Calculated properties

[r²SCAN] CdCl6CsTl (P312, no. 149), neutral missing chlorine atom, 27-atom cell: net spin moment of the cell = 1 μB, largest spin moment on one atom = 0.286 μB
[rMS-RPBEl] B2CaH13N3 (P2_1/c, no. 14) (remark: doubtful: it includes the strain energy of another functional's geometry): formation energy = -0.33 eV/atom